Computed values

With PBEsol, we obtain for a 2D sheet of ZrS2 a frequency of the lowest Γ-point optical mode (negative values denote imaginary frequencies) of 158.9 cm-1.
In the lab, HfO2 (phase not stated) shows an electronic permittivity of 4 (from refractive index squared). With PBE, we obtain for rutile HfO2 in P4_2/mnm, #136 a frequency of the lowest Γ-point optical mode (negative values denote imaginary frequencies) of 94.03 cm-1 and an orientationally averaged electronic relative permittivity εr,∞ of 4.644.
With bond-order (force field), we obtain for ZnTe in P6_422, #181 (+2.25% (0001) biaxial strain, out-of-plane dimension fixed) (remark: doubtful: it relaxed to a cell whose proportions differ from the given one's by over 8%) a frequency of the lowest Γ-point optical mode (negative values denote imaginary frequencies) of 47.01 cm-1.
With PET-MAD-S 1.6 (machine-learned potential), we obtain for NiAl2 in P-3m1 (-2.4% uniaxial strain along [0001], other dimensions held) a frequency of the lowest Γ-point optical mode (negative values denote imaginary frequencies) of 199.5 cm-1.
With EAM (force field), we obtain for Fe2PdNi9 in Cmmm, #65 a frequency of the lowest Γ-point optical mode (negative values denote imaginary frequencies) of 81.15 cm-1.
With rigid-ion Morse (force field), we obtain for BaCaSn2O6 in P4mm, #99 a frequency of the lowest Γ-point optical mode (negative values denote imaginary frequencies) of 15.80 cm-1.
With PBEsol, we obtain for CaMgGe in F-43m (-2% biaxial strain in the (111) plane) a frequency of the lowest Γ-point optical mode (negative values denote imaginary frequencies) of 203.6 cm-1.
With r2SCAN+rVV10, we obtain for Li5Cl4Br in I4/mmm, #139 (external pressure of 12 GPa) a frequency of the lowest Γ-point optical mode (negative values denote imaginary frequencies) of 81.86 cm-1.
With MACE-MPA-0 (machine-learned potential), we obtain for Ba2ZrTaO6 in P4/mmm, #123 a frequency of the lowest Γ-point optical mode (negative values denote imaginary frequencies) of 76.75 cm-1.
Calculations on NbMo2 in Fmmm, #69 with MACE-MPA-0 (machine-learned potential) yield a frequency of the lowest Γ-point optical mode (negative values denote imaginary frequencies) of 140.8 cm-1.
Calculations on a 2D sheet of Al2BN3 with r²SCAN yield a frequency of the lowest Γ-point optical mode (negative values denote imaginary frequencies) of 201.2 cm-1.
With PET-MAD-S 1.6 (machine-learned potential), we obtain for Cs2LiAlI6 in P4/mmm, #123 a frequency of the lowest Γ-point optical mode (negative values denote imaginary frequencies) of -178.0 cm-1.